amorphous InGaZnO4 (cooled at 3 K/ps), In atom (bonded to 6 O at 2.09 to 2.22 Å), defect-free, quenched sample 8
functional: HSE06 on r2SCAN geometries
remark: such values missed their lab check, which had only other elements; a learned potential made the glass
quadrupole coupling C_Q of ¹¹⁵In: -164 MHz